Task: estimate the DFT-HSE06 result for triclinic ZnCuMo$_2$O$_8$ in P-1.
Answer: theoretical band gap 2.96 eV

Task: estimate the DFT-HSE06 result for tetragonal Fe$_2$Co$_5$Ni in I4/mmm (-1% [001] uniaxial strain).
Answer: theoretical band gap 0.00 eV

Q: What does DFT-HSE06 give for cubic Au$_2$Ge in Fm-3m?
A: The theoretical band gap is 0.00 eV.

Task: estimate the HSE06+D3 result for C11H13ClN2O in P-1.
Answer: theoretical band gap 4.17 eV

Task: estimate the DFT-HSE06 result for MgBeHg4S6 in Cm.
Answer: theoretical band gap 1.69 eV

In the lab, unstrained Ga2S3 (Cc) shows a band gap of 3.4 eV.
Q: What does DFT-PBEsol give for tetragonal gallium(III) sulfide (Ga$_2$S$_3$) in I4$_1$md (+2% [001] uniaxial strain, lateral dimensions fixed)?
A: The theoretical band gap is 2.36 eV.

Task: estimate the HSE12s result for cubic Ni$_2$AgS$_4$ in Fd-3m.
Answer: theoretical band gap 0.00 eV

Task: estimate the DFT-HSE06 result for hexagonal BaRh$_3$Pb$_2$ in P6/mmm.
Answer: theoretical band gap 0.00 eV

Q: What does PBEsol+SOC give for hexagonal VRh$_7$ in P-6m2?
A: The theoretical band gap is 0.00 eV.

Q: What does B3LYP give for monoclinic Ag$_2$ZnSiSSe$_3$ in Cm ((001) biaxial strain, ε$_∥$ = +2.4%, ε$_⊥$ = 0)?
A: The theoretical band gap is 2.08 eV.

Task: estimate the DFT-PBEsol result for ZrMoSi in Pnma (+2% biaxial strain in the (100) plane).
Answer: theoretical band gap 0.00 eV

Q: What does sX-LDA give for VZrPtS6 in P3m1?
A: The theoretical band gap is 0.00 eV.

Task: estimate the DFT-r2SCAN result for tetragonal RbCl$_2$ in I4/mmm ((110) plane strained biaxially by +3%).
Answer: theoretical band gap 2.91 eV

Task: estimate the evGW@r²SCAN result for C12H24N2Se2 in P-1.
Answer: theoretical band gap 4.65 eV

Task: estimate the M08-HX result for post-aragonite calcium carbonate in Pmmn.
Answer: theoretical band gap 9.38 eV

Task: estimate the DFT-HSE06 result for MgFePd6 in P4/mmm.
Answer: theoretical band gap 0.00 eV

Q: What does DD-RSH-CAM give for trigonal ordered W$_{0.5}$Mo$_{0.5}$O$_3$ in P3m1 (P3m1-ordered, unlike-pair fraction 33%)?
A: The theoretical band gap is 3.81 eV.

Q: What does LAK give for tetragonal Sc$_5$IrIn$_4$ in P4/mmm?
A: The theoretical band gap is 0.00 eV.

Task: estimate the DFT-HSE06 result for rhombohedral ordered Cd$_{0.375}$Hg$_{0.125}$Zn$_{0.5}$Se in R3m.
Answer: theoretical band gap 1.16 eV

Task: estimate the SCAN+rVV10 result for tetragonal Cs$_3$O$_4$F in I4/mmm.
Answer: theoretical band gap 0.00 eV

Q: What does r²SCAN+D3(BJ) give for triclinic CH$_8$N$_4$O$_4$Te in P-1 ((100) plane strained biaxially by -2%)?
A: The theoretical band gap is 3.41 eV.

Q: What does DFT-r2SCAN give for Zr3TaSb2As2 in P-6m2?
A: The theoretical band gap is 0.00 eV.

Task: estimate the DFT-HSE06 result for monoclinic AgBiSiSe$_4$ in C2 (ordered, space group I-4) (remark: doubtful: the cells may differ in a second way, such as a distortion that only some of them made, so their differences needn't come from the stated change).
Answer: theoretical band gap 1.08 eV

Task: estimate the WC result for Be2Ge in Fm-3m.
Answer: theoretical band gap 0.00 eV